Simulation summary

Fe3Co2PtNi6 (space group P3m1) by MN15-L => N(E) within ~0.4 eV of EF 0.983 states/eV per atom, spin polarization near the Fermi level -74.27 %, maximum atom-resolved spin moment 3.103 μB
monoclinic At₂Br (space group C2) by r2SCAN+rVV10 (remark: doubtful: it includes the strain energy of another functional's geometry) => formation enthalpy -0.44 eV atom⁻¹
tetragonal RaFAt (101) (space group P4/nmm), 8.3 Å thin film by r²SCAN => IP 4.26 eV
rhombohedral Cs₂Rb₂HgBi₂ (112̄0) (space group R3̄m), 12.7 Å thin film by HSE => electron affinity (EA) 2.10 eV
tetragonal Pt₅Pd (space group P4/mmm), Li_Pd defect, substituted fraction x = 1/4 by PET-OMat-S (machine-learned potential) => ΔE_sub -1.37 eV
Fe13Ge3 (space group Pm-3m) by SCAN+rVV10 (remark: doubtful: it includes the strain energy of another functional's geometry) => formation enthalpy -0.13 eV atom⁻¹
tetragonal Ag₂HgGeS₄ (space group I4̄) by PET-OMAD-S (machine-learned potential) => arithmetic mean of the Voigt and Reuss shear moduli 15.34 GPa, E_Hill 42.52 GPa, elastic stiffness constant C11 75.26 GPa, elastic stiffness constant C12 58.09 GPa, elastic stiffness constant C13 55.15 GPa, elastic stiffness constant C33 73.04 GPa
Cs4Se2Te3S (space group P1) by GGA-PBEsol => mixing energy relative to Cs₂SeS₂ and Cs₂SeTe₂ in the Cmc21 structure 9.433 meV per atom
Ni2Ge (space group P63/mmc) by WC => N(E) within ~0.4 eV of EF 0.578 states/eV per atom
alpha-cristobalite SiO₂ (101) (space group P4₁2₁2), 4.1 Å thin film by HISS => electron affinity (EA) 1.91 eV; vs experimental value: SiO2 (amorphous): electron affinity = 0.9 eV (298 K)
triclinic V₂O₅ (space group P1̄), Ca_V defect (5-fold site), substituted fraction x = 1/8 by rVV10 => mean distance between the dopant and its 5 nearest neighbours 2.290 angstrom, lattice volume change on a per-atom basis 1.173 %
rhombohedral TaNbW₂C₃ (space group R3m), Va_W× defect (3-fold site), vs. pure elements, 28 atoms/cell by BEEF-vdW (remark: doubtful: it includes the strain energy of another functional's geometry) => E_form 2.05 eV
cubic TaFe₄Rh (space group F4̄3m), Ni_Fe defect, substituted fraction x = 1/16 by GGA-PBEsol => N(E) within ~0.4 eV of EF 1.085 states/eV per atom, spin polarization near the Fermi level -3.20 %, total spin magnetic moment of the cell 24.79 μB, maximum atom-resolved spin moment 1.800 μB
TiPdNiSn (space group F-43m), (110) surface, 8.8 Å film by DFT-LDA (remark: doubtful: it includes the strain energy of another functional's geometry) => surface formation energy 1.62 J m⁻²
orthorhombic Ti₂IrRh (space group Cmcm) by PET-MAD-S 1.6 (machine-learned potential) => average volume per atom 15.4 Å^3/atom
1T'-TaTe2 (space group C2/m), Sn substituting for Te (site 1 of 3), 8.33% Sn by rVV10 => N(E) within ~0.4 eV of EF 0.558 states/eV per atom